DFT results

Within ωB97M-V//r²SCAN+rVV10, C<sub>2</sub>H<sub>6</sub>/m-HfO<sub>2</sub>(-111), hydroxylated (terminal OH: 2.3 nm⁻², bridging OH: 2.3 nm⁻², H<sub>2</sub>O: 2.3 nm⁻²) (coverage 0.76 per nm², intact) (remark: not checked against measurements) is found to have an adsorption energy (negative if bound) of -0.40 eV.